SnSi<sub>2</sub>O<sub>6</sub> (C2, No. 5)
functional: rigid-ion Morse (force field)
bulk modulus: 22 GPa

Na2VOsO6 (R-3)
functional: CHGNet 0.3.0 (machine-learned potential)
bulk modulus: 123 GPa

zinc blende GaAs
functional: GFN1-xTB (tight binding)
bulk modulus: 56 GPa
expt.: bulk modulus = 75.3 GPa (298 K, adiabatic)

ScYN2 (P4/mmm)
functional: PBE
bulk modulus: 174 GPa

ordered Ta<sub>0.75</sub>Nb<sub>0.25</sub>C (Cmmm, No. 65)
functional: PET-OMat-S (machine-learned potential)
bulk modulus: 310 GPa

CaZn<sub>3</sub>O<sub>4</sub> (Amm2, No. 38)
functional: rigid-ion Morse (force field)
bulk modulus: 116 GPa

Nb<sub>4</sub>CN<sub>3</sub> (P3m1, No. 156), ordered P3m1 structure with 25% unlike-atom pairs
functional: PET-OMat-S (machine-learned potential)
bulk modulus: 282 GPa

PdFe<sub>2</sub> (C2/c, No. 15)
functional: MACE-MPA-0 (machine-learned potential)
bulk modulus: 146 GPa

ordered Mg<sub>0.5</sub>Cd<sub>0.5</sub>Se (R3m, No. 160)
functional: PBEsol+D3
bulk modulus: 53 GPa

zinc blende InN
functional: PBE
bulk modulus: 114 GPa
expt.: InN (wurtzite, P63mc): bulk modulus = 125.5 GPa (X-ray diffraction)

TiSiO4 (F-43m)
functional: PET-MAD-S 1.6 (machine-learned potential)
bulk modulus: 111 GPa

ordered CuIn<sub>0.5</sub>Ga<sub>0.5</sub>O<sub>2</sub> (P-3m1, No. 164)
functional: PBEsol
bulk modulus: 146 GPa